Computed values

Within r²SCAN, polar orthorhombic (Pca21) ZrO₂ with Tb on 6.25% of the cation sites and compensating vacancies on 1.56% of the O sites (zero external stress, one special quasi-random Zr₃₀Tb₂O₆₃ cell, domain-wall-free switching with interchange of the spacer and polar layers) (remark: the same calculation in r2SCAN+rVV10 missed its lab check; real films switch at far lower fields) is found to have an ideal coercive field from the steepest point of the switching energy profile, forward of 5.3 MV/cm and a theoretical intrinsic coercivity from the steepest slope of the polarization-reversal path, backward of 5.1 MV/cm.

Within r²SCAN, boron trapped by the vanadium vacancy in vanadium aluminum carbide (V₂AlC) in P6₃/mmc (B coordinated by 3 C) is found to have a Bader charge on B of 1.64 e and a B Bader volume of 3.8 Å³.

Within rev-vdW-DF2, CO on Al/Ru-terminated RuAl(110) (remark: this method missed its lab check) is found to have an adsorption energy E_ads (negative = bound) of -2.26 eV and a formation energy relative to CH₄(g), H₂O(g) and H₂(g) of 0.49 eV.

gas-phase ligand exchange between TaBr₅ and Al(N(CH₃)₂)3 to form Ta(N(CH₃)₂)Br₄ and Al(N(CH₃)₂)2Br was studied in transition-state theory with Eckart tunneling on ωB97M-V//ωB97X-D3(BJ) (remark: not checked against measurements; in ωB97M-V at 300 °C it's limited by collisions, so only an upper bound; overstated, as the saddle lies below the reactants), where its log₁₀ reaction probability per collision (100 °C, high-pressure limit) equals 0.0, its log₁₀ reaction probability per collision (200 °C, high-pressure limit) equals 0.0, its log₁₀ reaction probability per collision (300 °C, high-pressure limit) equals 0.0 and its log₁₀ reaction probability per collision (400 °C, high-pressure limit) equals -0.2.

Within RPBE, an isolated Sn adatom at the A-type step (square microfacet) of Ru(0001) (remark: the same calculation in r2SCAN+rVV10 missed its lab check on barriers) is found to have a terrace migration energy for hopping, upper terrace of 0.118 eV, a step-edge diffusion barrier (hopping along the step's foot) of 0.443 eV, a step-descent barrier by hopping, from the upper step edge of 0.250 eV, an Ehrlich-Schwoebel (ES) barrier, hopping mechanism, as descent saddle minus terrace saddle of 0.332 eV, a push-out barrier for step descent, from the upper edge of 0.757 eV and an Ehrlich–Schwöbel barrier via atomic exchange (saddle-point energy at the step minus that on the terrace) of 0.838 eV.

The band of the Al-N stretch of NH2 bonded to Al (mixed with the motion of the slab's own bonds; 5 modes per cell) at the reacting site before the step N-H* + N-Hf(NH2)3* → (N)2Hf(NH2)2* + NH3 (earlier: HfCl4 binds at N-H and loses Cl as HCl, then NH3 replaces the grafted group's Cl with NH2, releasing HCl (three times)) on AlN(101̄0) with 1 ML NH₂ atop surface Al and 1 ML H atop surface N (one per site) (0.9 nm² surface cell) was studied in rev-vdW-DF2 (remark: not checked against measurements), where its infrared intensity per cell for polarization perpendicular to the surface equals 66 km/mol.

Within rev-vdW-DF2, the band of the antisymmetric Si-C stretch of CH3 bonded to Si (mixed with the rock of CH3 bonded to Si; skeletal bend at Si bonded to two C, N and O; the higher in wavenumber of 2 such; one mode per cell) at the reacting site after the step SiMe2(NMe2)2 → SiMe2(NMe2)* + NMe2* on bare (0001) surface of α-Al₂O₃ (1.4 nm² surface cell) (remark: such values missed their lab check in r2SCAN+rVV10; other bonds also changed, which the equation doesn't show; the product may have lower forms) is found to have a harm. freq. of 808 1/cm.

Within r²SCAN, an O atom (bonded to 1 Ga and 2 Zn; 3.53 Å from the defect) at an O vacancy (charge 0; the missing O was bonded to 2 Ga and 2 Zn; nearest metals Ga at 1.2 Å, Ga at 1.6 Å, Zn at 2.4 Å, Zn at 2.4 Å and Zn at 3.4 Å) in amorphous Ga-Zn oxide (Ga:Zn = 1:1) (remark: not checked against measurements; a learned potential made the glass; with the core hole its sign may differ) is found to have an initial-state oxygen 1s core-electron binding energy minus its mean value in the film without defects of -0.01 eV and a defect-induced initial-state shift in the O 1s binding energy of the same atom of 0.00 eV.